Calculated properties

alpha-iron tetraphosphide, Ge incorporated on the P sublattice (Ge_P), 4e Wyckoff site, (x, y, z) = (0.07, 0.72, 0.86) by r²SCAN with HSE06 band edges => emission width at 300 K (electron capture at charge 0) 0.33 eV
Rb2Se2O7 (C2/c), neutral O vacancy, site 8f at 0.17 0.48 0.93, O-rich by r2SCAN meta-GGA => unrelaxed formation energy 0.93 eV, change of net moment 0.0 μB
orthorhombic lanthanum indium oxide (Pnma), O vacancy (V_O), Wyckoff 4c, x = 0.46, y = 0.25, z = 0.61 by r²SCAN with HSE06 band edges (remark: further charges may be stable) => transition level above valence band (+2/+1) 2.67 eV, transition level below conduction band (+2/+1) 1.63 eV, transition level above valence band (+1/0) 2.79 eV, transition level below conduction band (+1/0) 1.51 eV
orthorhombic BaNdGaO4 (P212121), Ga vacancy (V_Ga), optimal growth conditions for forming the defect by r²SCAN with HSE06 band edges (remark: further charges may be stable) => formation energy with Fermi level at valence band top (charge +1) 1.79 eV, formation energy with Fermi level at valence band top (charge 0) 3.43 eV, formation energy with Fermi level at valence band top (charge -1) 5.07 eV, formation energy with Fermi level at valence band top (charge -2) 6.79 eV, formation energy with Fermi level at valence band top (charge -3) 8.66 eV
beta-LiAsSe2, F incorporated on the Se sublattice (F_Se), 4a position (0.01, 0.26, 0.52), optimal growth conditions for forming this defect by r²SCAN with HSE06 band edges => formation energy with Fermi level in mid gap 1.59 eV
monoclinic HfO2 (P21/c), Ba on Hf's site next to Lu on Hf's site by HSE06 hybrid DFT => net spin moment (charge -3) 0 μB
alpha-Zn2V2O7 (C2/c), Mo on V's site by r²SCAN with HSE06 band edges (remark: further charges may be stable) => transition level above valence band (+1/0) 3.13 eV, transition level below conduction band (+1/0) 0.91 eV
CdSeTe (Te content 50%) (P63mc), configurationally random alloy by HSE06 hybrid DFT => calculated band gap 1.43 eV
NH4Sn(SO4)F (P21/c), (010) surface, ending in SnO over SO by r²SCAN+rVV10 => calculated gap at face 4.19 eV
sulvanite Cu3NbS4 (P-43m), Cl on S's site by r²SCAN with HSE06 band edges => transition level above valence band (+1/0) 1.71 eV, transition level below conduction band (+1/0) 0.92 eV, transition level above valence band (0/-1) 2.59 eV, transition level below conduction band (0/-1) 0.04 eV
orthorhombic Sr2PdCuGa4 (Amm2), (001) facet, top layer Sr, then 2 Ga and Pd by r2SCAN meta-GGA => work function 2.15 eV
chalcopyrite copper gallium selenide, Se vacancy (V_Se) by HSE06 hybrid DFT => transition level above valence band (+2/0) 0.23 eV, transition level below conduction band (+2/0) 1.19 eV, transition level above valence band (0/-1) 1.30 eV, transition level below conduction band (0/-1) 0.12 eV, transition level above valence band (-1/-2) 1.33 eV, transition level below conduction band (-1/-2) 0.08 eV
tetragonal BeSiP2 (I-42d), As incorporated on the Si sublattice (As_Si) by DD-RSH-CAM => transition level above valence band (+1/0) 1.62 eV, transition level below conduction band (+1/0) 0.32 eV
orthorhombic ScIrGe (Pnma), (100) facet, top layer Sc, then Ir by r2SCAN meta-GGA => tensile surface stress averaged over directions 0.1 N/m
rhombohedral Ba2NdSbO6 (R-3), Sb-on-Nd antisite (Sb_Nd) by r²SCAN with HSE06 band edges => emission width at 300 K (electron capture at charge +1) 0.64 eV
Ca3(BO3)2 (R-3c), (0001) surface, ending in BO3 over 3 Ca, from the bulk band edges by HSE06 hybrid DFT => electron affinity -0.24 eV
zinc-blende ZnTe (F-43m), interstitial Sb (Sb_i) diffusion, q = -1 by r2SCAN meta-GGA (remark: The final single points moved r2SCAN's barrier by +0.14 eV, so it depends on the k-points, or on which electronic state a run finds) => migration barrier (in all three dimensions) 0.55 eV
monoclinic PdGeSeS2 (C2/m), Pd vacancy (V_Pd) by r²SCAN+rVV10 with HSE06 band edges (remark: further charges may be stable) => unpaired electrons (charge +1) 1, unpaired electrons (charge 0) 0.00, unpaired electrons (charge -1) 1, unpaired electrons (charge -2) 0.00
rhombohedral SrB2S4 (R-3), (0001) facet, top layer Sr, then 3 S, from the bulk band edges by HSE06 hybrid DFT => ionization potential 7.72 eV
Bi3VO7 (P-1), (001) surface, ending in Bi over O, from the bulk band edges by r2SCAN meta-GGA => ionization potential 6.15 eV
triclinic zinc hexafluoroantimonate (ZnSb2F12) (P-1), (011) facet, top layer F, then F and F, from the bulk band edges by r²SCAN+rVV10 => electron affinity 6.44 eV
triclinic Hf7ZrO16 (P-1), Al incorporated on the Zr sublattice (Al_Zr) by r²SCAN with HSE06 band edges => transition level above valence band (0/-1) 1.13 eV, transition level below conduction band (0/-1) 4.45 eV
Ba2BiInSe5 (Cmc21), interstitial H, in the growth that favours it most by r²SCAN+rVV10 with HSE06 band edges => formation energy with Fermi level in mid gap 1.35 eV
B2 HoRh, (111) facet, top layer a half-occupied layer of Rh, then Ho by r2SCAN meta-GGA => surface energy 1.59 J/m2
orthorhombic K2NaInSb2 (Cmce), (130) facet, top layer K, then Sb, K, NaIn, Sb, K and Sb, from the bulk band edges by HSE06 hybrid DFT => ionization potential 3.03 eV
rhombohedral InGaO3 (R-3), Mg incorporated on the Ga sublattice (Mg_Ga) by r²SCAN with HSE06 band edges (remark: further charges may be stable) => emission width at 300 K (electron capture at charge 0) 0.62 eV
tetragonal HfRhCu2 (I4/mmm), (001) facet, top layer 2 Cu, then HfRh by r2SCAN meta-GGA => work function 4.25 eV
orthorhombic InAlN2 (Pna21), N vacancy (V_N), Wyck. 4a, frac. coords. 0.1 0.15 0.41 by r²SCAN with HSE06 band edges => unpaired electrons (charge +3) 0.00, unpaired electrons (charge +2) 1, unpaired electrons (charge +1) 0.00
ZnS (P3m1), interstitial H, in the growth that favours it most by r²SCAN with HSE06 band edges => formation energy with Fermi level at valence band top (charge +1) 0.41 eV, formation energy with Fermi level at valence band top (charge 0) 2.99 eV, formation energy with Fermi level at valence band top (charge -1) 4.71 eV
corundum aluminium oxide, interstitial W (W_i) diffusion, q = +2, unpaired electrons: 2 by RPA+ on r²SCAN's orbitals (remark: 1 of the search's elastic bands or relaxations gave no result, which could hide a lower path; this method missed its lab check) => migration barrier (along [0 0 1]) 4.00 eV
orthorhombic La2CoC (Immm), (001) facet, top layer La, then CoC by r²SCAN+rVV10 => moment within spheres of topmost atoms (Co) 0.25 μB
β-Sn (I41/amd), (100) surface, ending in Sn over Sn by r2SCAN meta-GGA => tensile surface stress averaged over directions 0.2 N/m